Calculated properties

[DFT-r2SCAN] Ti10Si7 (0001) surface in P-31m, top layer half a layer of Ti2Si, then 3 Si: surface energy = 1.90 J/m²
[r2SCAN+U] rutile NiF2 in P42/mnm, (110) surface, ending in F over Ni2F2: surface energy = 0.76 J/m²